First-principles data

the reaction N2O* → NO* + N* on Ir(111) precovered with 1.9 (Cp) per nm², 1.61 nm² cell by r²SCAN+rVV10//rev-vdW-DF2 (remark: the same calculation in rev-vdW-DF2 missed its lab check on clean surfaces' barriers; the layer rearranges into a lower form than its reference; the layer has a lower arrangement that the search missed; the barrier may be too high, as the path starts above the reactants' lowest state; counts from the reactant's rearranged layer; the top may be too high, as its layer is in a higher form than the reactant's) → activation energy from the adsorbed reactant 0.81 eV
NH adsorbate on Ni2Al3(10-11), Al-terminated by rev-vdW-DF2 → smallest bond length between N of the adsorbate and Al of the surface 1.96 angstrom, d_N–H of the adsorbed species 1.03 angstrom
hydroxylated monoclinic HfO2(-111), with 2.3 terminal OH, 2.3 bridging OH and 2.3 H2O per nm², reaction O-H* + Hf(NEtMe)4 → O-Hf(NEtMe)3* + HNEtMe (first ligand exchange), 1.31 nm² cell by r²SCAN+rVV10 (remark: not checked against measurements; includes a rearrangement of the surface; other bonds change too) → E(pre-reaction complex) − E(surface) − E(gas-phase reactant) -1.56 eV
Hf2Si2O5N2 in non-crystalline form, reaction Si-O + HCl → Si-Cl + H-O of one molecule with one Si-O bond, at one 1.6 Å bond picked for a low transition state and for a low product, with the attacked Si bonded to 3 O and 1 N, and the leaving O to 1 Si and 1 Hf at an angle of 137° to the bond by rev-vdW-DF2 on r²SCAN+rVV10 geometries (remark: the same calculation in r2SCAN+rVV10 missed its lab check on reaction energies; a learned potential made the glass; other bonds change too; the search is unsure in glasses with a metal; the attacked bond doesn't fully break) → product-state energy with the free molecule plus empty glass as the zero of energy (negative = more stable) -0.07 eV
intermediate for Sc-N bond breaking in ScN wet etching by aqueous F⁻ (cluster model ScF2(H2O)-NHSc(OH)2(H2O)), 3 further explicit waters, etchant at 1 mol/L, a path on which the metal first binds the new group; at this point: with the bond whole and a new group other than water on the metal by B3LYP-D4/C-PCM → scandium–nitrogen separation along the bond to the leaving group 2.261 angstrom
hydroxylated bixbyite In2O3(111), with 3.4 bridging OH per nm², N atom (in C4H12NSi; bonded to 2 C and Si, and to In of the surface) of the adsorbed product of the step O-H* + SiH2(NEt2)2 → O-SiH2(NEt2)* + HNEt2, coverage 0.56 per nm² by PBEsol ΔSCF on r²SCAN+rVV10 geometries (remark: not checked against measurements; the product may have lower forms) → core-level N 1s binding-energy shift relative to N bonded to 2 C and Si in gaseous SiH2(NEt2)2 -0.49 eV
SiO2 on pseudomorphic Si0.75Ge0.25(110) with the in-plane lattice constant of Si, Si dangling bond (backed by three Si, a centre of the Pb family) near the interface, 0.9 Å into the Si0.75Ge0.25 from interface 1, total charge 0, reaction: Si• + HCl → Si-Cl + H by LC-ωPBE (remark: one path at one site in one model; not checked against measurements) → energy of the separated products relative to the separated reactants 0.68 eV
clean m-ZrO2(-111), C atom (in C2H6N; bonded to 3 H and N; C-N 1.44 Å; one of 3 alike) of the adsorbed product of the step Hf(NMe2)3* → Hf(NMe2)2* + NMe2* (earlier: Hf(NMe2)4 dissociates at its bond to NMe2), adsorbed at a surface density of 0.75 × 10¹⁴ per cm² by PBEsol ΔSCF on r²SCAN+rVV10 geometries (remark: its lab check passed, but had no case like this; the product may have lower forms) → binding energy Eb of the carbon 1s level with respect to the vacuum level of the surface without adsorbates (calibrated to one measured line) 290.21 eV
HCOOH* dissociation to HCOO* + H* on Cl/Ru(0001) with 5.9 Cl atoms/nm², cell cross-section 1.02 nm^2 by rev-vdW-DF2 (remark: this method missed its lab check on clean surfaces' barriers) → activation energy from the adsorbed reactant 0.38 eV, Ea,rev (from separately adsorbed products) 1.06 eV, TS energy shift, covered minus clean surface, gas-referenced 0.07 eV
amorphous In-Ga oxide (In:Ga = 1:5), Ga atom (bonded to 4 O at 1.82 to 1.89 Å) (the 3rd highest in coupling of 5 such), defect-free, quenched sample 6 by r²SCAN with semicore states (remark: such values missed their lab check; a learned potential made the glass) → quadrupole interaction constant C_Q of the ⁷¹Ga nucleus -14.0 MHz
uncovered (10-10) surface of hexagonal wurtzite-type ZnO, ordered monolayer of the carboxylic acid C12H24O2 (R-COOH → RCOO* + H*, R = undecyl, H* on a surface anion), 4.47 molecules per square nanometre, with 3 in the computational cell by r²SCAN+rVV10 on rev-vdW-DF2 geometries (remark: this kind of calculation missed its lab check; such changes were mostly too negative) → surface-dipole contribution to the work function change on coating (vacuum-level step, no band bending) -0.52 eV
In-Ga-Zn oxide (amorphous, 3:2:1 metal atomic ratio), O atom (bonded to 1 In, 1 Ga and 2 Zn at 1.88 to 2.38 Å), no defects, quench #6 by LAK on r²SCAN geometries (remark: such values missed their lab check; a learned potential made the glass) → ¹⁷O C_Q -2.90 MHz